1. Mo4CrSc (C2/m, no. 12): DFT-r2SCAN density of states within about 0.2 eV of the Fermi level 0.750 states/eV per atom